{"formula": "m-ZrO2(-111) fluorinated to 18.0 F per nm²", "case": "reaction Zr(CH3COO)* + 3 F* → Zr vacancy + ZrF3(CH3COO)(g) at a top Zr atom (originally bonded to 6 F; already out on the surface, 6.4 Å from its lattice site), in a rebuilt form of the surface, 1.33 nm² cell", "xc": "r²SCAN+rVV10", "remark": "not checked against measurements; the surface has many rebuilt forms, and lower ones may exist; the surface is metastable, as it has a lower form", "desorption energy (E_des) of the etch product [eV]": 3.17}
{"formula": "bare amorphous Al2O3", "case": "reaction AlCl3(CO)* + 3 H* (on O) → Al vacancy holding 3 H + AlCl3(CO)(g) at a top Al atom (originally bonded to 3 O), 1.11 nm² cell", "xc": "r²SCAN+rVV10", "remark": "not checked against measurements; a state may be metastable; one patch of a glass that a learned potential made", "desorption energy (E_des) of the etch product [eV]": 2.85}
{"formula": "Ga2O3(010) (β phase, bare surface)", "case": "reaction GaCl3(DME)* + 3 H* (on O) → Ga vacancy holding 3 H + GaCl3(DME)(g) (DME = 1,2-dimethoxyethane) at a top Ga atom (originally bonded to 3 O), 1.37 nm² cell", "xc": "r²SCAN+rVV10", "remark": "not checked against measurements; a state may be metastable; the surface is metastable, as it has a lower form", "desorption energy (E_des) of the etch product [eV]": 3.80}
{"formula": "SrF2(111) surface", "case": "reaction Sr(CO)* + 2 F* → Sr vacancy + SrF2(CO)(g) at a top Sr atom (originally bonded to 7 F), 1.29 nm² cell", "xc": "HSE06-D3(BJ)//r²SCAN+rVV10", "remark": "not checked against measurements", "desorption energy (E_des) of the etch product [eV]": 6.59}
{"formula": "α-AlF3(01-12) at the hexacoordinated surface site", "case": "reaction AlI3* → Al vacancy + AlI3(g) at a top Al atom (originally bonded to 6 F), 1.92 nm² cell", "xc": "rev-vdW-DF2//r²SCAN+rVV10", "remark": "not checked against measurements; a state may be metastable", "desorption energy (E_des) of the etch product [eV]": 2.29}
{"formula": "ScF3(100) surface at a six-coordinate site", "case": "reaction ScBr* + 2 F* → Sc vacancy + ScF2Br(g) at a top Sc atom (originally bonded to 6 F), 1.62 nm² cell", "xc": "RPBE//r²SCAN+rVV10", "remark": "not checked against measurements; includes a rearrangement of the surface; the vacancy's form may be peculiar to r2SCAN+rVV10", "desorption energy (E_des) of the etch product [eV]": 4.02}
{"formula": "NiF2(110) surface", "case": "reaction NiH* + F* → Ni vacancy + NiHF(g) at a top Ni atom (originally bonded to 5 F), 1.20 nm² cell", "xc": "ωB97M-V//r²SCAN+rVV10", "remark": "not checked against measurements; a structure isn't fully relaxed", "desorption energy (E_des) of the etch product [eV]": 5.25}
{"formula": "W(110) with an adatom", "case": "reaction W(CO)3* → W(CO)3(g) at the added W atom (originally bonded to 4 W), 1.77 nm² cell", "xc": "RPBE//r²SCAN+rVV10", "remark": "not checked against measurements; a state may be metastable", "desorption energy (E_des) of the etch product [eV]": 5.01}
{"formula": "amorphous HfOF2", "case": "reaction Hf(HCOO)2* + 2 F* → Hf vacancy + HfF2(HCOO)2(g) at a top Hf atom (originally bonded to 6 F), 1.39 nm² cell", "xc": "HSE06-D3(BJ)//r²SCAN+rVV10", "remark": "not checked against measurements; a state may be metastable; one site of one small amorphous model", "desorption energy (E_des) of the etch product [eV]": 3.66}
{"formula": "InF3(01-12)", "case": "reaction In(NMe3)* + 3 F* → In vacancy + InF3(NMe3)(g) at a top In atom (originally bonded to 6 F), 1.17 nm² cell", "xc": "rev-vdW-DF2//r²SCAN+rVV10", "remark": "not checked against measurements; a state may be metastable", "desorption energy (E_des) of the etch product [eV]": 3.83}
{"formula": "MgF2(110) surface", "case": "reaction Mg(CF3COO)2* → Mg vacancy + Mg(CF3COO)2(g) at a top Mg atom (originally bonded to 5 F), 1.58 nm² cell", "xc": "ωB97M-V//r²SCAN+rVV10", "remark": "not checked against measurements; a state may be metastable", "desorption energy (E_des) of the etch product [eV]": 5.41}
{"formula": "SnO2(110) (rutile, fluorinated, F coverage 9.3 nm⁻²)", "case": "reaction Sn(C2H5)3* + F* → Sn vacancy + SnF(C2H5)3(g) at a top Sn atom (originally bonded to 5 O and 1 F), 1.29 nm² cell", "xc": "RPBE//r²SCAN+rVV10", "remark": "not checked against measurements; a state may be metastable; sensitive to the slab's thickness", "desorption energy (E_des) of the etch product [eV]": 0.44}
{"formula": "fivefold site of GaF3(01-12)", "case": "reaction Ga(CF3COO)3* → Ga vacancy + Ga(CF3COO)3(g) at a top Ga atom (originally bonded to 5 F), 2.01 nm² cell", "xc": "ωB97M-V//r²SCAN+rVV10", "remark": "not checked against measurements; a state may be metastable", "desorption energy (E_des) of the etch product [eV]": 4.82}
{"formula": "YF3(010) with one added YF3 unit", "case": "reaction Y* + 3 F* → YF3(g) at the added Y atom (originally bonded to 6 F), 1.66 nm² cell", "xc": "HSE06-D3(BJ)//r²SCAN+rVV10", "remark": "not checked against measurements", "desorption energy (E_des) of the etch product [eV]": 3.33}
{"formula": "SnF4(001) surface", "case": "reaction Sn(NMe3)* + 4 F* → Sn vacancy + SnF4(NMe3)(g) at a top Sn atom (originally bonded to 6 F), 1.65 nm² cell", "xc": "rev-vdW-DF2//r²SCAN+rVV10", "remark": "not checked against measurements", "desorption energy (E_des) of the etch product [eV]": 3.80}
{"formula": "LaCl3(10-10)", "case": "reaction La(dmae)2* + Cl* → La vacancy + LaCl(dmae)2(g) (dmae = 2-dimethylaminoethoxide) at a top La atom (originally bonded to 8 Cl), 1.96 nm² cell", "xc": "rev-vdW-DF2//r²SCAN+rVV10", "remark": "not checked against measurements", "desorption energy (E_des) of the etch product [eV]": 4.60}